Calculated properties

Calculations on Na₄H₃F [Pm3̄m] (-0.5% strain applied along the [110] axis) with DFT-PBEsol yield a strain energy per atom of 0.070 meV atom⁻¹ and a uniaxial stress (+ tensile, − compressive) of -0.278 GPa.
Calculations on Ta₂Nb₂AsP₃ [C2] (+2% strain applied along the [100] axis) with PET-OMat-S (machine-learned potential) yield a strain energy per atom of 7.065 meV atom⁻¹ and a uniaxial stress (+ tensile, − compressive) of 6.720 GPa.
Calculations on Hg₂SeTe [P4̄m2] (-3% strain applied along the [001] axis) with MACE-MPA-0 (machine-learned potential) yield a strain energy per atom of 1.817 meV atom⁻¹ and a uniaxial stress (+ tensile, − compressive) of -0.540 GPa.
With LAK, we obtain for AlBN₂ [P3m1] (-3.6% (0001) biaxial strain) a strain energy per atom of 43.03 meV atom⁻¹ and an average in-plane normal stress (+ tensile, − compressive) of -24.48 GPa.